WSi2As4 (space group R3m); r2SCAN; mass per unit volume: 5.93 g/cm^3; cohesive energy per atom: 4.20 eV atom⁻¹
orthorhombic HgSmCsTe₃ (space group Cmcm); HSE06 (remark: without spin-orbit coupling); HSE06 Fermi surface complexity factor for electrons: 1; HSE06 conduction-band effective mass in the light-mass direction: 0.21 m_e; largest principal electron effective mass (HSE06): 0.53 m_e; smallest HSE06 direct gap between the first and second conduction bands near the band edge: 0.45 eV; assured electron Fermi-surface complexity factor N_v*K* at the HSE06 level: 1; assured DOS mass m_d* for electrons from HSE06: 0.31 m_e
tetragonal ZrHf₂O₆ (space group I4/m); r2SCAN0; high-frequency dielectric constant ε_∞: 3.22; frequency of the lowest Γ-point optical mode: 60 1/cm; maximum zone-center phonon frequency with LO-TO splitting: 783 1/cm
hexagonal Ta₃LaO₆ (space group P6₃/mcm); r2SCAN; K_0: 173 GPa
pyrite-type MgTe2 (space group Pa-3), temperature: 300; r2SCAN+rVV10; lattice contribution to the c-axis thermal conductivity at 300 K from Boltzmann transport theory at the r2SCAN level: 4.40 W/(m·K)
Ta2Nb2V7Ge (space group P-3m1); r2SCAN; heat of formation: -0.22 eV atom⁻¹
trigonal Cr₂Ni₂Ge₂O₉ (space group P3̄c1), temperature: 300, mass of: Cr, mass: 27.0; Boltzmann equation in r2SCAN+U, with Cr's mass set to 27 (remark: without scattering by spins); orientation-averaged phonon thermal conductivity at 300 K from the Boltzmann transport equation using r²SCAN+U and a modified mass for one element: 19.74 W/(m·K); lattice thermal conductivity along the most conductive direction at 300 K from the Boltzmann transport equation (r2SCAN+U, atomic mass of one element changed): 21.37 W/(m·K); lowest directional κ_L at 300 K (r2SCAN+U, phonon BTE, one element's mass altered): 18.93 W/(m·K); κ_L,max/κ_L,min at 300 K with the mass of one element modified (r²SCAN+U, BTE): 1.13; average κ_L without isotope scattering at 300 K (r2SCAN+U BTE, one element's mass changed): 20.21 W/(m·K); lattice thermal conductivity along the a axis at 300 K from the Boltzmann transport equation using r²SCAN+U, with the mass of one element altered: 18.93 W/(m·K)
cubic Au₃Ge₅P₆ (space group I4̄3m), (211) slab; r2SCAN+rVV10 (remark: perhaps lowered by a distortion); surface energy γ: 0.98 J/m2
monoclinic TaTiO₄ (space group Pc); r2SCAN+U; G: 81 GPa; E: 215 GPa
monoclinic Zn₅Cu₆Mg (space group C2/m); r2SCAN; cell volume per atom: 12.8 Å3/atom
orthorhombic Ta₄SrO₈ (space group Pmm2); r2SCAN; magnetic moment per atom: 0.00 μB per atom
orthorhombic ZnHg₂Tl₂S₄ (space group Pbcn); HSE06; calculated lowest direct bandgap: 1.74 eV
cubic VZr (space group Pm3̄m); r2SCAN, from the Fermi surface; mean plasma energy ħω_p: 3.33 eV
layered NbLiO₂; r2SCAN (remark: without LO-TO splitting); top zone-centre optical mode: 715 1/cm
orthorhombic NiYSi₂ (space group Cmcm), spin-orbit: if heavy; r2SCAN; r2SCAN resistivity of a square wire of width 8 nm at 300 K, including any spin-orbit correction: 28.6 micro-ohm cm
monoclinic Cu₂₁OTe₁₆ (space group Pm), wavelength: 633, thickness: 10; r2SCAN; minimum plasma energy over polarizations: 1.44 eV; ratio of the second-largest to the largest principal plasma energy: 0.90; color coordinate a*: 2; fraction of incident solar radiation absorbed by a flat surface: 52 %; visible light transmission (VLT) at 10 nm film thickness: 65 %; variation of reflectance R with polarisation at 633 nm: 11 points
hexagonal TiBeLa₃Te₃S₄ (space group P6₃); r2SCAN; K_0: 57 GPa
triclinic CrMgP₂O₇ (space group P1̄); Slack's formula on r2SCAN+U's elastic constants; lattice thermal conductivity at 300 K from the Slack model: 5.9 W/(m·K)
tetragonal In₄CdAg₃ (space group I4/mmm), (112) slab; r2SCAN+rVV10; workfunction: 4.25 eV
monoclinic Mo₂CaO₇ (space group P2₁); r2SCANh; calculated lowest direct bandgap: 4.96 eV; calculated band gap with SOC: 4.93 eV; mass per unit volume: 3.09 g/cm^3; formation energy ΔE_cp relative to the most competing phases: 96 meV per atom
rhombohedral NiMgO₂ (space group R3̄m), temperature: 300; Boltzmann equation in the hybrid HSE06; average phonon broadening relative to mode frequency at 300 K from the BTE with the HSE06 hybrid functional: 1.19 %; wave-like tunneling fraction of κ_L at 300 K from the Boltzmann transport equation with HSE06: 1.18 %
rhombohedral AgYO₂ (space group R3̄m); r2SCAN; formation energy ΔE_cp relative to the most competing phases: -6 meV per atom
half-Heusler NiScSb, carriers: holes; full matrix elements in PBEsol, on HSE06's bands; hole mobility calculated with full matrix elements: 570 cm² V⁻¹ s⁻¹
orthorhombic ordered W₀.₅Mo₀.₅O₂ (space group Cmmm), temperature: 300; Boltzmann equation in r2SCAN+U; mean relative phonon linewidth at 300 K (BTE, r2SCAN+U): 0.89 %; off-diagonal share of the phonon thermal conductivity at 300 K in an r2SCAN+U BTE calculation: 0.59 %
tetragonal AlTlTe₂ (space group I4/mcm); r2SCAN+rVV10; magnetic moment per atom: 0.00 μB per atom
Ti5HgB8 (space group Pmmm); r2SCAN; G: 179 GPa; E: 418 GPa
monoclinic SnAl₂In₂Te₄ (space group C2); r2SCAN+rVV10; heat of formation: -0.38 eV atom⁻¹
LiGa2 (space group Cmmm); r2SCAN; mass per unit volume: 5.11 g/cm^3; formation energy ΔE_cp relative to the most competing phases: 91 meV per atom; DOS at the Fermi level: 0.27 per eV per atom
hexagonal Rh₃BaGe₂ (space group P6/mmm), (202̄1) slab; r2SCAN; surface energy γ: 1.24 J/m2
rhombohedral Mn₂LiTe₃ (space group R3m), double counting: fixed, bands: r2scan, kelvin: 600, wavelength: 5000; r2SCAN+DMFT at 600 K with no U on the anions and a fixed double counting; paramagnetic gap from the DMFT optics calculation: 0.0 eV; reflectance at a wavelength of 5000 nm from dynamical mean-field theory: 67 %; α_DMFT(λ = 5000 nm): 14.1 per μm; DMFT optical spectral weight below 0.5 eV relative to band theory: 51 %; solar-weighted absorptance of a smooth, flat surface from dynamical mean-field theory: 63 %; DMFT luminous transmittance of a 10 nm thick metallic film: 44 %
Cd2Se3S (space group Pc); r2SCAN+rVV10; mass per unit volume: 5.81 g/cm^3; formation energy ΔE_cp relative to the most competing phases: 38 meV per atom; cohesive energy per atom: 2.77 eV atom⁻¹
orthorhombic TiAlScBeO₆ (space group Pna2₁), temperature: 300; r2SCAN; four-phonon contribution to the total scattering rate of heat-carrying phonons at 300 K (BTE, r2SCAN): 2.5 %; MFP below which phonons contribute 50% of κ_lat at 300 K (r²SCAN, BTE): 57.4 nm